- As vacancy near the interface of Al2O3 on an As-terminated GaAs(001) surface, 9.4 Å into the GaAs from interface 1, the upper As-terminated (001) face of GaAs against Al2O3, at a site bonded to 4 Ga: TASK (remark: one site in one model; the defect moves or rebonds away from this site; not converged with the cell's size; the same calculation in HSE06 missed its lab check) energy of the -1/-3 transition level relative to the valence-band edge of GaAs 1.02 eV